Calculated properties

Q: What does rMS-RPBEl give for Cs5F4Cl (space group C2/m)?
A: The theoretical smallest direct gap is 6.139 eV.

Task: estimate the mTASK result for GaAl3B2P6 (space group P3m1) (lattice fixed to that of GaAl3B2As6).
Answer: theoretical smallest direct gap 1.445 eV

Q: What does r²SCAN give for BeHg3S4 (space group I-42m) ((001) in-plane biaxial strain of -0.5%)?
A: The theoretical smallest direct gap is 0.794 eV.

Task: estimate the HSE06 result for GaAlN2 (space group P4/nmm) (at 10 gigapascals).
Answer: theoretical smallest direct gap 4.001 eV

Q: What does r²SCAN give for MgBeZn2Te4 (space group R3m) ((10-10) in-plane biaxial strain of -1.6%)?
A: The theoretical smallest direct gap is 2.211 eV.

Q: What does DD-r2SCANH give for LiAg2SbS4 (space group I-4) (-0.5% axial strain in the [110] direction)?
A: The theoretical smallest direct gap is 2.306 eV.

Task: estimate the PBEsol result for Bi2S2Te (space group C2/m) (-1.5% axial strain in the [100] direction).
Answer: theoretical smallest direct gap 1.089 eV

Q: What does r2SCAN+D3(BJ) give for RbGaSbH (space group P3m1)?
A: The theoretical smallest direct gap is 1.064 eV.

Task: estimate the TPSSh result for wurtzite GaAs ((11-20) in-plane biaxial strain of -3%).
Answer: theoretical smallest direct gap 1.000 eV, energy relative to the unstrained cell 20.76 meV/atom and mean in-plane stress, positive in tension -4.858 GPa
In experiments on unstrained GaAs (zincblende, F-43m), the band gap is 1.43 eV.

Task: estimate the HSE06 result for Y2CN2O2 (space group P-3m1) (+2.25% [11-20]/[1-100] shear strain).
Answer: theoretical smallest direct gap 5.205 eV

Task: estimate the HSE06 result for ScGaAl2N4 (space group Cmmm) (uniaxial strain ∥ [100]: +1.5%, transverse dimensions constant).
Answer: theoretical smallest direct gap 3.546 eV, energy relative to the unstrained cell 3.260 meV/atom and uniaxial stress, positive in tension 7.338 GPa

Q: What does HSE06 give for CdIn2SnN4 (space group I-42m)?
A: The theoretical smallest direct gap is 0.600 eV and the hole mass (harmonic mean over directions) is 0.194 m_e.

Task: estimate the TASK result for ScAs3Se6 (space group R3m).
Answer: theoretical smallest direct gap 1.147 eV

Task: estimate the evGW0@PBEsol result for Rb4Li2BiSb (space group Amm2) (+1.5% axial strain in the [001] direction).
Answer: theoretical smallest direct gap 1.379 eV

Task: estimate the HSE06+D3(BJ) result for Sb2SSeTe (space group P21/m) ((010) in-plane biaxial strain of +3%).
Answer: theoretical smallest direct gap 0.629 eV, energy relative to the unstrained cell 8.274 meV/atom and mean in-plane stress, positive in tension 1.366 GPa

Task: estimate the GW (G₀W₀@r2SCAN) result for K2CdPbO4 (space group P2/m).
Answer: theoretical smallest direct gap 2.277 eV